{"compound": "Ba2TiSe3S", "space_group": "Immm", "method": "r2SCAN+rVV10", "partial DOS of Ba 5d states at E_F per eV and Ba atom": 0.005, "partial DOS of Ti 3d states at E_F per eV and Ti atom": 0.030, "partial DOS of Se 4p states at E_F per eV and Se atom": 0.036, "partial DOS of S 3p states at E_F per eV and S atom": 0.076}